Q: What does r²SCAN give for the (100) face of ordered CdS$_{0.2}$Se$_{0.8}$ (#119) (film 6.4 angstroms in thickness)?
A: The ionization potential is 5.9 eV.

Task: estimate the r²SCAN+SOC result for $\mathrm{B_{i}}$ (q = 0) in Ca$_{2}$Pt$_{3}$AuGe$_{4}$ (#115) (supercell size: 30 atoms).
Answer: DOS near E$_{F}$ (about ±0.4 eV) 0.384 states/eV per atom

Task: estimate the HISS result for Ho$_{2}$CN$_{2}$O$_{2}$ (#164).
Answer: largest single-site spin moment (m$_{max}$) 3.943 μB

Q: What does r²SCAN give for the (110) surface of Fe2CuAl3 (P4/mmm) (6.1 Å film)?
A: The surface energy is 1.6 J m⁻².